compound	space group	case	experiment	theory	remark	formation energy [eV per atom]
Sc3As2Se	C2/m, no. 12	C2/m order	-	DFT (LDA)	doubtful: it includes the strain energy of another functional's geometry	-1.64
PbPt2SrGe	P4/nmm, no. 129	-	-	DFT-PBEsol	-	-0.66
GaRh3	I4/mmm, no. 139	-	-	RPA@PBEsol	doubtful: it includes the strain energy of another functional's geometry	-0.35
Sn3Cd3Se5Te	C2/m, no. 12	-	-	DFT-r2SCAN	-	-0.48
Cu5CoRu2	P3m1, no. 156	-	-	vdW-DF-C09	doubtful: it includes the strain energy of another functional's geometry	0.19
C26H20N2O4S4	C2/c	-	-	optB88-vdW	doubtful: it includes the strain energy of another functional's geometry	-0.17
Bi2Sb2Se3Te3	Pm	-	-	MACE-MPA-0 (machine-learned potential)	-	-0.02
ordered Ta0.5Nb0.5Pt7	P-1, no. 2	-	-	DFT-HSE06	-	-0.50
WHfSe4	P-3m1, no. 164	-	-	vdW-DF3-opt2	-	-0.79
ZnAgSr	P-62m, no. 189	-	-	PET-MAD-S 1.6 (machine-learned potential)	-	-0.22
Sn4CuAuNi2	P-3m1, no. 164	-	-	SCAN+rVV10	doubtful: it includes the strain energy of another functional's geometry	-0.22
V3WNi3Si5	R3m	-	-	BEEF-vdW	doubtful: it includes the strain energy of another functional's geometry	-0.04
PbGeO4	Cmmm	-	-	DFT-PBEsol	-	-1.26
Al4NiCoW2	P4mm, no. 99	-	-	PET-OMat-S (machine-learned potential)	-	-0.26
AlCaCuSe3	Cm, no. 8	-	-	DFT (LDA)	doubtful: it includes the strain energy of another functional's geometry	-0.93
ordered Sr0.75Ca0.25CdO2	Pm, no. 6	-	-	DFT-r2SCAN	-	-2.15
BaAuBiSe3	P21/m	-	-	PET-OMat-S (machine-learned potential)	-	-0.82
Rh3VZr2	Immm, no. 71	-	-	RPA@r²SCAN	-	-0.65
Pd7Mn	R-3m, no. 166	-	-	PET-OMat-S (machine-learned potential)	-	-0.13
InCdLiTe2Se	P1, no. 1	P1 order with 56% unlike pairs	-	DFT-PBEsol	-	-0.58
rutile IrO2	-	-	formation enthalpy -249.4 kJ/mol (tetragonal, 298 K)	MACE-MPA-0 (machine-learned potential)	-	-0.94
ordered NbW0.5Mo2.5	Imm2, no. 44	-	-	DFT-HSE06	doubtful: it includes the strain energy of another functional's geometry	-0.07
Ru2Ge	P-62m	-	-	DFT-HSE06	-	-0.08
Pd12VTa2	I4/m, no. 87	-	-	mBEEF	doubtful: it includes the strain energy of another functional's geometry	-0.36
SrLiBi	P-6m2	-	-	DFT-PBEsol	-	-0.77
AgPd2Sc3	P4/mmm, no. 123	-	-	DFT-PBEsol	-	-0.69
ordered Zn0.5Cd0.5S0.25Se0.75	P-421m, no. 113	-	-	MS2	doubtful: it includes the strain energy of another functional's geometry	-0.63
GaCdNi4Ti2	P4/mmm, no. 123	-	-	AM05	-	-0.28
W7Ta	Immm, no. 71	-	-	DFT-HSE06	-	-0.06
Fr2TeCl6	Fm-3m	-	-	DFT-HSE06	-	-1.33
FeCo4Pt6Mn	Pmm2	-	-	DFT-r2SCAN	doubtful: it includes the strain energy of another functional's geometry	-0.26
Cr3Sn	Pm-3n	-	-	DFT-HSE06	doubtful: it includes the strain energy of another functional's geometry	1.15